DFT results

fluorite calcium fluoride, substitutional P impurity at the Ca site by DFT-HSE06 → PL FWHM (300 K, hole capture, initial charge 0) 0.99 eV
rutile magnesium fluoride (#136), substitutional Ta impurity at the Mg site by DFT-HSE06 → PL FWHM (300 K, hole capture, initial charge +1) 0.84 eV
alpha-silicon nitride (#159), substitutional Ga impurity at the Si site, on the 6c site with 4 N neighbours at a mean 1.73 Å by DFT-HSE06 (remark: not checked against measurements) → photoluminescence linewidth at 300 K for recombination of a conduction-band electron with the defect in charge state 0 0.65 eV
CuAu-ordered Ga0.5Al0.5As (#115), substitutional Ag impurity at the Al site, an ordered alloy by DD-RSH-CAM (remark: may be too deep) → photoluminescence linewidth at 300 K for recombination of a conduction-band electron with the defect in charge state -1 0.21 eV
monoclinic ordered In0.125Al0.875N (#8), Ti at an interstitial site, an ordered alloy by DFT-HSE06 (remark: a lower state may be missing; this method missed its lab check on levels) → photoluminescence linewidth at 300 K for recombination of a conduction-band electron with the defect in charge state +3 0.65 eV
hexagonal La2O3 (P-3m1), Ce on La's site by DFT-HSE06 (remark: not checked against measurements) → PL FWHM (300 K, hole capture, initial charge 0) 0.71 eV
HfZrO4 (Cmmm), W on Hf's site by DFT-HSE06 → PL FWHM (300 K, hole capture, initial charge +1) 0.72 eV
argutite (germanium dioxide), substitutional C impurity at the O site by DFT-HSE06 → PL FWHM (300 K, hole capture, initial charge -1) 0.64 eV
tetragonal barium titanate, substitutional Ru impurity at the Ti site by DFT-HSE06 (remark: the perfect host is probably unstable at 0 K) → PL FWHM (300 K, hole capture, initial charge 0) 0.66 eV
rock-salt magnesium oxide, substitutional B impurity at the Mg site by DD-RSH-CAM (remark: this method missed its lab check on levels) → PL FWHM (300 K, hole capture, initial charge 0) 1.08 eV
tetragonal ZrO2 (zirconia) (#137), substitutional W impurity at the Zr site by DFT-HSE06 → PL FWHM (300 K, hole capture, initial charge +1) 0.74 eV
α-Ga2O3 (R-3c), Zn on Ga's site by DFT-HSE06 (remark: a charge may not be stable; not checked against measurements) → photoluminescence linewidth at 300 K for recombination of a conduction-band electron with the defect in charge state 0 0.55 eV